We ran PET-OMat-S (machine-learned potential) on In2GaP2As in Imm2 and found that its average volume per atom is 25.5 Å^3/atom.

We ran r2SCAN on cobalt diphosphide (CoP2) in Pa-3 and found that its average volume per atom is 13.2 Å^3/atom.

We ran PET-OMat-S (machine-learned potential) on TaVPt2 in P4/mmm and found that its compression modulus is 228 GPa.

We ran B3PW91 on Na2TlCl5 in I4mm and found that its calculated smallest direct gap is 3.983 eV and its median of the optical transition energies is 10.57 eV.

We ran r2SCAN on Li2ZrF6 in P-31m and found that its single-crystal elastic constant C33 is 126.5 GPa, its single-crystal elastic constant C44 is 52.68 GPa, its Poisson's ratio (Voigt–Reuss–Hill average) is 0.240, its vL (polycrystal) is 5.730 km s⁻¹, its isotropic aggregate VS is 3.349 km s⁻¹ and its elastic Debye temperature θD is 497.9 K.

We ran GLLB-SC on C4H4Cl2HgN2 in C2/c and found that its me* is 3.19 m0.

We ran r2SCAN on NbCu6Al5 in Cmmm (remark: doubtful: the k-mesh, or the interpolation on it, may be too coarse) and found that its cell parameter a is 4.015 Å, its lattice parameter b is 12.23 Å and its unit-cell parameter c is 6.544 Å.

When CaIn2SiO6 in Cc ((001) in-plane biaxial strain of -2.4%) is calculated with r2SCAN, the me* is 0.37 m0.

We ran r2SCAN on Zr2CoPd3Ge3 in Amm2 (remark: doubtful: it includes the strain energy of another functional's geometry) and found that its enthalpy of formation is -0.58 eV/atom.

When InAl5P2As4 in Cm is calculated with PBEsol, the reciprocal of the direction-averaged inverse hole effective mass is 0.251 m0.

When TiAs2O6F2 in P-3m1 (cell parameters taken from TiP2O6F2) is calculated with G0W0+BSE, the binding energy Eb of the lowest-energy direct exciton is 1.099 eV and the index of refraction n at a wavelength of 589 nm accounting for electron-hole attraction is 1.851.

When PbBiAsO5 in P-1 is calculated with r2SCAN, the calculated E_gap is 3.53 eV.